Computed values

| Formula | Case | Functional | Remark | Result |
|---|---|---|---|---|
| the bcc Mo(110) / Mo-terminated W5Si3-type Mo5Si3(110) junction | listed from the bottom up, matched at 18:4 surface cells, strained by up to 1.8%, each crystal's close-packed rows turned from the last one's by 7° | DFT (r2SCAN) | an idealized interface | electrons lost per unit area by the lower Mo (Bader analysis, negative if gained) 0.6 e/nm²; net charge per unit area of the upper Mo5Si3 from Bader analysis -0.6 e/nm² |
| the bcc Mo(110) / 4 atomic planes of rock-salt TaC(001) / bcc Mo(110) junction | listed from the bottom up, matched at 7:5:7 surface cells, strained by up to 0.8%, each crystal's close-packed rows turned from the last one's by 9° then 9° | DFT (r2SCAN) | an idealized interface | electrons lost per unit area by the lower Mo (Bader analysis, negative if gained) 1.9 e/nm²; net sheet charge density of the TaC (Bader partitioning) -3.9 e/nm²; net charge per unit area of the top Mo from Bader analysis 1.9 e/nm² |
| the bcc Mo(110) / fcc Ir(111) junction | listed from the bottom up, matched at 11:12 surface cells, strained by up to 1.8%, each crystal's close-packed rows turned from the last one's by 13° | DFT (r2SCAN) | an idealized interface | electrons lost per unit area by the lower Mo (Bader analysis, negative if gained) 4.9 e/nm²; net charge per unit area of the top Ir from Bader analysis -4.9 e/nm² |
| bcc Mo(110) / D022 Al3Ta(112) junction | stack given from the bottom up, 12/3 in-plane cell matching, maximum strain 1%, parallel close-packed rows | DFT (r2SCAN) | an idealized interface | electrons lost per unit area by the lower Mo (Bader analysis, negative if gained) -3.7 e/nm²; net charge per unit area of the upper Al3Ta from Bader analysis 3.7 e/nm² |
| the bcc Mo(110) / D022 Al3Ti(112) junction | listed from the bottom up, matched at 12:3 surface cells, strained by up to 0.8%, close-packed rows parallel | DFT (r2SCAN) | an idealized interface | electrons lost per unit area by the lower Mo (Bader analysis, negative if gained) -4.9 e/nm²; net charge per unit area of the upper Al3Ti from Bader analysis 4.9 e/nm² |
| melt-quenched TiN interlayer about 5 Å thick between bcc Mo(110) electrodes | lowest-energy structure of 3 small-cell samples, stack written from bottom to top, close-packed directions parallel | DFT (r2SCAN) | a learned potential made the glass; the film has reacted with the leads | electrons lost per unit area by the lower Mo (Bader analysis, negative if gained) 2.1 e/nm²; net sheet charge density of the TiN (Bader partitioning) -4.9 e/nm²; net charge per unit area of the top Mo from Bader analysis 2.8 e/nm² |
| melt-quenched MoO2 interlayer about 14 Å thick between bcc Mo(110) electrodes | lowest-energy structure of 3 small-cell samples, stack written from bottom to top, close-packed directions parallel | DFT (r2SCAN) | a learned potential made the glass | electrons lost per unit area by the lower Mo (Bader analysis, negative if gained) 11.4 e/nm²; net sheet charge density of the MoO2 (Bader partitioning) -18.3 e/nm²; net charge per unit area of the top Mo from Bader analysis 6.9 e/nm² |
| the bcc Mo(110) / Al-terminated θ-CuAl2(110) junction | listed from the bottom up, matched at 11:4 surface cells, strained by up to 2.6%, each crystal's close-packed rows turned from the last one's by 13° | DFT (r2SCAN) | an idealized interface; a lower structure may exist | electrons lost per unit area by the lower Mo (Bader analysis, negative if gained) -3.2 e/nm²; net charge per unit area of the upper CuAl2 from Bader analysis 3.2 e/nm² |
| interphase boundary between the (110) faces of bcc molybdenum and CsCl-structure NiAl | bottom-up sequence, lattice matching 15:9 (surface cells), largest strain 1.3%, in-plane rotation of close-packed rows 23° per successive crystal | DFT (r2SCAN) | an idealized interface | electrons lost per unit area by the lower Mo (Bader analysis, negative if gained) -0.7 e/nm²; net charge per unit area of the upper NiAl from Bader analysis 0.7 e/nm² |
| bcc Mo(110) / Ta-terminated CuAl2-type Ta2Si(110) junction | bottom-up sequence, lattice matching 10:3 (surface cells), largest strain 2%, in-plane rotation of close-packed rows 1° per successive crystal | DFT (r2SCAN) | an idealized interface | electrons lost per unit area by the lower Mo (Bader analysis, negative if gained) -0.4 e/nm²; net charge per unit area of the upper Ta2Si from Bader analysis 0.4 e/nm² |
| bcc-Mo(110)/B1-HfN(001)/bcc-Mo(110) trilayer with 4 atomic layers of HfN | bottom/middle/top, surface cell ratio 7:5:7, ε_max = 1.7%, in-plane rotation of close-packed rows between adjacent crystals 9° (lower interface), 9° (upper interface) | DFT (r2SCAN) | an idealized interface | electrons lost per unit area by the lower Mo (Bader analysis, negative if gained) -2.0 e/nm²; net sheet charge density of the HfN (Bader partitioning) 4.0 e/nm²; net charge per unit area of the top Mo from Bader analysis -2.0 e/nm² |
| the bcc Mo(110) / 1 atomic plane of hcp Ru(0001) / bcc Mo(110) junction | listed from the bottom up, matched at 14:15:14 surface cells, strained by up to 1.8%, each crystal's close-packed rows turned from the last one's by 11° then 11° | DFT (r2SCAN) | an idealized interface; a layer is distorted or partly rebuilt | electrons lost per unit area by the lower Mo (Bader analysis, negative if gained) 3.4 e/nm²; ruthenium net Bader charge per unit area -6.7 e/nm²; net charge per unit area of the top Mo from Bader analysis 3.4 e/nm² |
| Mo (bcc)/Rh (fcc) heterojunction with (110)/(111) interface planes | bottom-up sequence, lattice matching 5:6 (surface cells), largest strain 2.2%, in-plane rotation of close-packed rows 19° per successive crystal | DFT (r2SCAN) | an idealized interface | electrons lost per unit area by the lower Mo (Bader analysis, negative if gained) 4.2 e/nm²; net charge per unit area of the top Rh from Bader analysis -4.2 e/nm² |
| the bcc Mo(110) / one sheet of graphene / bcc Mo(110) junction | listed from the bottom up, matched at 6:8:6 surface cells, strained by up to 2.3%, each crystal's close-packed rows turned from the last one's by 7° then 7°, taking the sheet's zigzag rows | r2SCAN+rVV10 | an idealized interface; a layer is distorted or partly rebuilt | electrons lost per unit area by the lower Mo (Bader analysis, negative if gained) 2.7 e/nm²; net Bader charge per area of the graphene -5.5 e/nm²; net charge per unit area of the top Mo from Bader analysis 2.7 e/nm² |
| bcc Mo(110) / Si-terminated fluorite CoSi2(111) junction | bottom-up sequence, lattice matching 12:7 (surface cells), largest strain 1.7%, in-plane rotation of close-packed rows 24° per successive crystal | DFT (r2SCAN) | an idealized interface | electrons lost per unit area by the lower Mo (Bader analysis, negative if gained) 2.2 e/nm²; net charge per unit area of the upper CoSi2 from Bader analysis -2.2 e/nm² |
| bcc Mo(110) / C54 TiSi2(001) junction | order: bottom to top, matched surface cells: 11:4, maximum strain: 2%, rotation of close-packed rows from the preceding crystal's: 12°, axis convention: a < b < c | DFT (r2SCAN) | an idealized interface | electrons lost per unit area by the lower Mo (Bader analysis, negative if gained) 0.2 e/nm²; net charge per unit area of the upper TiSi2 from Bader analysis -0.2 e/nm² |